Simulation summary

Q: What does LAK on r²SCAN geometries give for an O atom (bonded to 1 In and 2 Zn; 3.47 Å from the defect) at an O vacancy holding one H (charge +1; as H on metal; the missing O was bonded to 1 In, 1 Ga and 2 Zn; nearest metals Ga at 1.9 Å, Zn at 2.4 Å, Zn at 2.5 Å, In at 2.8 Å and Ga at 3.3 Å) in amorphous InGaZnO4 (cooled at 270 K/ps) (remark: such values missed their lab check; a learned potential made the glass)?
A: The ¹⁷O NMR quadrupolar coupling parameter C_Q is 4.36 MHz.